Within r²SCAN+rVV10, dithallium trisulfide [No. 36] is found to have a density of 6.44 g/cm³, an energy above competing phases of 14 meV/atom and a cohesive energy of 3.04 eV/atom.
Within r²SCAN+U, Cr1 O5 Si1 Y1 [No. 15] is found to have a formation energy of -3.17 eV/atom.
Cu1 Gd2 Sc1 [No. 139] was studied in GGA-PBE, where its largest atomic moment equals 7.24 μB, its magnetisation equals 0.00 T, its size of the spin polarisation at Fermi level equals 0.0 % and its lead of parallel spins over the best other order equals -24 meV per magnetic atom.
Cs2 Pb3 S4 [No. 15] was studied in r²SCAN+rVV10, where its bulk modulus equals 18 GPa.